First-principles data

Within DFT (PBEsol), AsLaLuO8Ta (space group Cm) (remark: doubtful: the cell and its end members may not have kept one structure) is found to have a formation energy referenced to the Cm phases of La2TaAsO8 and Lu2TaAsO8 of 7.465 meV/atom.